Calculated properties

Compound, Space group, Case, Functional, Result
F7GaRbSc, Amm2, +2.4% uniaxial strain along [001], PBEsol, calculated VBM–CBM gap 4.71 eV
CNb6, P-31m, on the lattice of Zr6C, r2SCAN, DOS near EF (about ±0.2 eV) 1.165 states/eV per atom
Li3MgRu4Zn4, Cm, -, r2SCAN, V/N 13.5 Å³/atom
Co4Ni3Ru, P2/m, -, PBEsol, calculated VBM–CBM gap 0.00 eV